Computed values

Formula, Case, Method, Remark, log10 of the lowest-energy-barrier O₂ hop rate per second at 100 °C (charge 0), log10 of the lowest-energy-barrier O₂ hop rate per second at 250 °C (charge 0), log10 of the lowest-energy-barrier O₂ hop rate per second at 400 °C (charge 0)
interstitial O₂ molecule in 1:4:1 amorphous In-Ga-Zn oxide (ratio In:Ga:Zn), averaged over sites bordering voids, HSE06 (relaxed in HSE06) + transition-state theory with r2SCAN prefactors, a learned potential made the glass; not checked against measurements; it may sooner change its charge at most sites; a lower hop is often missed; one hop doesn't show how mobile it is, -18.2, -9.4, -4.6